Computed values

Within ωB97M-V/C-PCM//B3LYP-D4, the aqueous cleavage of the Si-O bond of Si(CH3)2-O in the ring Si(CH3)2O(SiH2O)3 (a cluster model of a low-k organosilicate) by HF with H3O⁺ (1 M pre-complexed etchant, +3 explicit H2O, direct reaction, no adduct formed) (remark: this method missed its lab check) is found to have a Gibbs energy of the reactant complex relative to the separated reactants (25 °C) of 39.4 kJ/mol, a Gibbs energy of the transition state relative to the separated reactants (Si-F forms, Si-O breaks and 3 H transfers, 25 °C) of 97.0 kJ/mol and a Gibbs energy of the product complex relative to the separated reactants (25 °C) of 16.7 kJ/mol.